First-principles data

CsNdNb2O7 (space group P4/mmm) by DFT-r2SCAN => bulk over shear modulus 1.77, longitudinal sound speed 5.10 km/s, transverse sound speed 2.90 km/s, mean sound speed 3.22 km/s, Debye temperature 384 K, minimum lattice thermal conductivity 0.97 W/(m K)
SrGe7P12 (space group R-3) by DFT-r2SCAN => bulk over shear modulus 1.40, longitudinal sound speed 5.08 km/s, transverse sound speed 3.08 km/s, mean sound speed 3.40 km/s, Debye temperature 364 K, minimum lattice thermal conductivity 0.81 W/(m K)